Simulation summary

When bis(cyclopentadienyl)dimethylhafnium adsorbed on clean W(110) (1.13 nm² cell) is calculated with r2SCAN+rVV10 (remark: the adsorbed molecule has a nearly broken bond), the shortest distance from the molecule's Hf to the surface's W is 2.83 Å, the shortest distance from the molecule's C to the surface's W is 2.25 Å, the elongation of the molecule's most stretched Hf-C bond on adsorption is 99 % and the net Bader charge of the adsorbed molecule is -1.63 e.